Simulation summary

Calculations on interstitial H near the interface of HfO2/SiO2 on Si0.75Ge0.25(001) strained to Si (1.6 Å into the amorphous SiO2 from interface 1, the upper (001) face of Si0.75Ge0.25 against SiO2, bonded to 1 O at charge +1, bonded to 1 Si at charge -1) with HISS (remark: one site in one model; one charge is only metastable; a lower state of another sort isn't counted; its depth differs with its charge; the same calculation in HSE06 missed its lab check) yield an Et − Ev (+1/0), Si0.75Ge0.25 of 1.31 eV.
With HISS, we obtain for interstitial H at the interface between SiO2 and Si0.75Ge0.25(110) strained to the Si lattice (depth 0.6 Å in Si0.75Ge0.25 (interface 2), 2-fold Si coordination for q = +1, 1-fold for q = -1) (remark: one site in one model; a metastable level in HSE06; the same calculation in HSE06 missed its lab check) an Et − Ev (+1/0), Si0.75Ge0.25 of 0.79 eV and an Et − Ev (0/-1), Si0.75Ge0.25 of 0.59 eV.
Calculations on a Si vacancy near the interface of pseudomorphic Si0.75Ge0.25 on Si(001) (3.4 Å into the Si from interface 1, at a site bonded to 4 Si) with TASK (remark: one site in one model; the same calculation in HSE06 missed its lab check) yield an Et − Ev (-1/-2), Si0.75Ge0.25 of 0.42 eV.